TM predicts that monoclinic Co2Pt3Pd2 intermetallic (C2/m, #12) (AFM stacking of FM (010) layers) has a net spin moment of 0.00 μB/atom.

DFT (LDA) predicts that monoclinic FeNi2Se4 (iron nickel selenide) (C2/m, #12) (ferromagnetic alignment) has an electronic DOS in a window of about ±0.4 eV centered on the Fermi energy of 0.829 states/eV per atom, a spin polarisation of the electronic states near the Fermi level of -7.98 % and a largest on-site spin moment of 0.378 μB.

PET-OMat-S (machine-learned potential) predicts that rhombohedral HgTi2C (mercury titanium carbide) (R-3m, #166) has a V/N of 15.0 Å^3/atom.

DFT-HSE06 predicts that trigonal V3WS2Se6 (P3m1, #156) has a computed VBM–CBM gap of 0.00 eV.

MACE-MPA-0 (machine-learned potential) predicts that orthorhombic BaSrZnBi2 intermetallic (Cmc21, #36) has a bulk modulus of 26 GPa.

DFT-PBEsol predicts that Ba6Zn5O15 (R32) (remark: doubtful: a missing or small moment may come from starting with too little spin, or none) has an electronic DOS in a window of about ±0.4 eV centered on the Fermi energy of 1.059 states/eV per atom.

rVV10 gives monoclinic C2CuN2Se2 (C2/m, #12) an electronic DOS in a window of about ±0.4 eV centered on the Fermi energy of 0.287 states/eV per atom, a spin polarisation of the electronic states near the Fermi level of -1.34 % and a largest on-site spin moment of 0.143 μB.

HSE06+D3 gives C10H16N2O2 (P-1) (at 1 GPa) a computed lowest direct band-gap energy E_dir of 4.207 eV.

LAK gives tetragonal K2ZnH4 (potassium zinc hydride) (I4/mmm, #139) (remark: doubtful) a directional harmonic mean hole mass ⟨1/m_h*⟩⁻¹ of 0.488 m_e.

DFT-PBEsol gives orthorhombic LaPd intermetallic (Pnma, #62) a bulk modulus of 77 GPa.

DFT-r2SCAN predicts that tetragonal Y2Fe2O5 (yttrium iron oxide) (P42/m, #84) (remark: doubtful) has a V/N of 12.3 Å^3/atom.

DFT (LDA) predicts that Cs2ReF6 (P-3m1) has a largest on-site spin moment of 2.283 μB.

PET-OMat-S (machine-learned potential) predicts that Mn3FePt4 (P4/mmm) (remark: not the ground state) has a ΔH_f of -0.33 eV per atom.

rMS-RPBEl predicts that orthorhombic Sc3YGaN5 (scandium yttrium gallium nitride) (Imm2, #44) (remark: doubtful: the cell isn't fully relaxed) has a ΔH_f of -1.32 eV per atom.

PET-OMat-S (machine-learned potential) gives monoclinic Y4Sb3Bi (P2/c, #13) a bulk modulus of 56 GPa.

vdW-DF2 gives tetragonal MnZn2InN (manganese zinc indium nitride) (P4/mmm, #123) a net spin moment of 0.62 μB/atom.

OFR2 predicts that tetragonal Cu4Si (copper silicide) (I4/m, #87) has an electronic DOS in a window of about ±0.2 eV centered on the Fermi energy of 0.258 states/eV per atom.

DFT (LDA) predicts that trigonal Mo2TaSi2C5 (P3m1, #156) (remark: doubtful: it includes the strain energy of another functional's geometry) has a ΔH_f of 0.16 eV per atom.

DFT-HSE06 gives PtMn (P4/mmm) (+1.5% uniaxial strain along [100]) a strain-induced change in total energy of 1.735 meV/atom and a σ_uniaxial (tensile > 0) of 2.162 GPa.

DFT-r2SCAN gives trigonal GaIn5N3As3 (P3m1, #156) (under 10 GPa) a V/N of 15.7 Å^3/atom.

PET-MAD-S 1.6 (machine-learned potential) gives orthorhombic BaGa2Se4 (barium gallium selenide) (Cccm, #66) ((010) biaxial strain, ε = +1.5%) a V/N of 29.9 Å^3/atom.

DFT-r2SCAN gives orthorhombic TaCoNiAl5 intermetallic (Pmm2, #25) (same cell size and shape as TaNbNiAl5) a nearest-neighbor distance averaged over all atoms of 2.639 Å and a mean Co-site bond distance (CN = 12) of 2.733 Å.

DFT-r2SCAN predicts that Cu4SnGeTe6 (Cm) (-1% uniaxial strain along [010]) has a V/N of 27.6 Å^3/atom.

DFT-r2SCAN gives Ga5Al3Bi8 (R3m) a V/N of 32.1 Å^3/atom.